DFT results

second transition state in the aqueous cleavage of the Si-O bond of Si(OSiH3)2Cl-OSiH3 (a cluster model of SiO2) by acid hydrolysis with H3O⁺, 3 further explicit waters, etchant at 1 mol/L, associative path; at this point: Si-O breaks and 2 H transfers by B3LYP-D4/C-PCM => Si–O_LG distance (LG: leaving group) 2.325 Å, magnitude of the imaginary frequency ν‡ 153 1/cm